Simulation summary

Q: What does optB88-vdW//rev-vdW-DF2 give for the reaction AlH3* + CuI* → AlH3I* + Cu* on Cu(111) (remark: the same calculation in rev-vdW-DF2 missed its lab check; close to its periodic image, so may depend on the cell's size; the barrier may be too low, as DFT didn't follow the whole path; a lower minimum lies just before the saddle; no saddle was found on the path)?
A: The top of the proposed energy profile, referenced to the individually adsorbed reactants is 0.32 eV.

Task: estimate the optB88-vdW//rev-vdW-DF2 result for the reaction WCl6* + SiH3* → WCl5* + SiH3Cl* on Si-terminated tetragonal WSi2(112) (remark: the same calculation in rev-vdW-DF2 missed its lab check; no saddle, as the path falls straight to the products).
Answer: top of the proposed energy profile, referenced to the individually adsorbed reactants 0.28 eV

Task: estimate the optB88-vdW//rev-vdW-DF2 result for the reaction TiCl* + H* → Ti* + HCl* on Si/Ti-terminated C54-TiSi2(131) (axes a < b < c) (remark: the same calculation in rev-vdW-DF2 missed its lab check; freeing the products takes more than this barrier; no saddle, and the path may rise further; a reactant or product has no intact minimum).
Answer: top of the proposed energy profile, referenced to the individually adsorbed reactants 2.14 eV

Q: What does RPBE//rev-vdW-DF2 give for Al(CH3)2* + RuOF4* → Al(CH3)2F* + RuOF3* on Ru(0001) (remark: no saddle, as the path falls straight to the products; a reactant or product has no intact minimum; further bonds break past the saddle)?
A: The top of the proposed energy profile, referenced to the individually adsorbed reactants is 0.00 eV.

Q: What does r2SCAN+rVV10//rev-vdW-DF2 give for the W(110) surface reaction H* + ZnCl* → HCl* + Zn* (remark: the same calculation in rev-vdW-DF2 missed its lab check; no saddle was found on the path)?
A: The top of the proposed energy profile, referenced to the individually adsorbed reactants is 2.44 eV.

Task: estimate the RPBE//rev-vdW-DF2 result for Ta(NH2)Br_ad + H_ad → Ta(NH2)_ad + HBr_ad on TaN(10-11) (ε phase, N-terminated) (remark: probably too high; no saddle, and the path may rise further).
Answer: top of the proposed energy profile, referenced to the individually adsorbed reactants 3.30 eV

Q: What does r2SCAN+rVV10//rev-vdW-DF2 give for the surface step CoH* + H* → Co* + H2* on the Co/Si-terminated CoSi(100) surface (remark: the same calculation in rev-vdW-DF2 missed its lab check; the energy of spin polarization is rev-vdW-DF2's; no saddle was found on the path; the slab's lower magnetic state isn't used)?
A: The top of the proposed energy profile, referenced to the individually adsorbed reactants is 0.38 eV.

Q: What does optB88-vdW//rev-vdW-DF2 give for the reaction MoCl4* + H* → MoCl3* + HCl* on Mo(110) precovered with 5.3 H per nm² (supercell area of 1.12 nm²) (remark: the same calculation in rev-vdW-DF2 missed its lab check on clean surfaces' barriers; it may split as it lands; no saddle, and the path may rise further)?
A: The top of the proposed energy profile, referenced to the individually adsorbed reactants is 2.62 eV.

Task: estimate the rev-vdW-DF2 result for the elementary step NH3* + O* → NH2* + OH* on N/Ti-terminated TiN(100) (remark: this method missed its lab check; a lower minimum lies just before the saddle; no saddle was found on the path; the top lies below the separated reactants or products).
Answer: top of the proposed energy profile, referenced to the individually adsorbed reactants 0.06 eV

Task: estimate the optB88-vdW//rev-vdW-DF2 result for IrCl3* + AlH2* → AlH2Cl* + IrCl2* on Ir(111) (remark: the same calculation in rev-vdW-DF2 missed its lab check; a bond is so stretched that an adsorbate may be little more than its pieces; no saddle, as the path falls straight to the products).
Answer: top of the proposed energy profile, referenced to the individually adsorbed reactants 0.25 eV

Q: What does rev-vdW-DF2 give for the Langmuir–Hinshelwood step H2O* + O* → 2 OH* on the Al termination of RuAl(100) (remark: this method missed its lab check; no saddle, as the path falls straight to the products)?
A: The top of the proposed energy profile, referenced to the individually adsorbed reactants is 0.00 eV.

Q: What does rev-vdW-DF2 give for the elementary step Ta(CH3)3Cl2* + AlI3* → Ta(CH3)3Cl* + AlClI3* on Al-terminated Al3Ta(110) (remark: this method missed its lab check; an adsorbed state has a lower form, perhaps behind a barrier; no saddle was found on the path; further bonds break past the saddle)?
A: The top of the proposed energy profile, referenced to the individually adsorbed reactants is 0.69 eV.

Q: What does optB88-vdW//rev-vdW-DF2 give for the elementary step H2O* + Cl* → HCl* + OH* on Al/Ir-terminated IrAl(110) (remark: the same calculation in rev-vdW-DF2 missed its lab check; no saddle, and the path may rise further)?
A: The top of the proposed energy profile, referenced to the individually adsorbed reactants is 0.85 eV.

Task: estimate the RPBE//rev-vdW-DF2 result for the reaction Al(CH3CH(CH2)CH3)2* + RhCl(PF3)2* → Al(CH3CH(CH2)CH3)2Cl* + Rh(PF3)2* on Al/Rh-terminated RhAl(110) (remark: no saddle, as the path falls straight to the products).
Answer: top of the proposed energy profile, referenced to the individually adsorbed reactants 0.05 eV

Q: What does RPBE//rev-vdW-DF2 give for the Al-terminated γ-TiAl(110) surface reaction TiF4* + Al(CH3CH(CH2)CH3)2* → TiF3* + Al(CH3CH(CH2)CH3)2F* (remark: no saddle was found on the path)?
A: The top of the proposed energy profile, referenced to the individually adsorbed reactants is 0.55 eV.

Task: estimate the optB88-vdW//rev-vdW-DF2 result for the reaction TiHCpCl2* + H* → TiCpCl2* + H2* on Al-terminated Al3Ti(110) (remark: the same calculation in rev-vdW-DF2 missed its lab check; no saddle, and the path may rise further).
Answer: top of the proposed energy profile, referenced to the individually adsorbed reactants 0.83 eV